The vacancy–Ti complex (v_O–Ti_Zr) in monoclinic ZrO2 (in its lowest form at each charge) was studied in r²SCAN (remark: not checked against measurements), where its (+2/+1) level relative to the valence band maximum equals 2.66 eV, its rate of change with pressure of E_T − E_V for the (+2/+1) level equals 5 meV/GPa and its pressure coefficient of the (+2/+1) transition level relative to the conduction band, as depth below the CBM equals -5 meV/GPa.
Within DD-RSH-CAM, Se incorporated on the O sublattice (Se_O) in wurtzite BeO (P6_3mc) (remark: the carriers may be the host's own; the host's gap may be too wide) is found to have a (0/-2) level relative to the valence band maximum of 10.21 eV and a (0/-2) level's depth below the conduction band minimum of 1.45 eV.